First-principles data

With DFT-r2SCAN, we obtain for BaCo2F6 (Pmmn) a calculated bandgap of 1.82 eV.
With DFT-r2SCAN, we obtain for Li4SeS2 (P4mm) a calculated bandgap of 1.36 eV.